Computed values

(0001)-oriented wurtzite Al₀.₇₅Y₀.₂₅N between short-circuited nitrogen-terminated TaN(111) electrodes, 8 cation planes thick, ordered alloy with zigzag chains of the rarer cation, rock-salt TaN strained to fit the film, abrupt single-domain model, at the interface that the polarization points toward by r2SCAN+rVV10 (remark: not checked against measurements; the electrode is strained by up to 7.8%; an electrode reconstructed) => interlayer spacing between the last cation layer of the film and the first electrode layer 1.99 Å, electrode rumpling (first atomic layer) 0.30 Å, Bader charge summed over the near half of the electrode, per interface area -4.54 e/nm², average Bader charge of the film's outermost N atoms -2.27 e, maximum height of the film's N atoms above its outermost cation plane -0.41 Å
C2(ads) → 2 C(ads) on CoSi(100) (Co/Si termination) by RPBE//rev-vdW-DF2 (remark: the surface itself rearranges) => activation energy from the adsorbed reactant 2.48 eV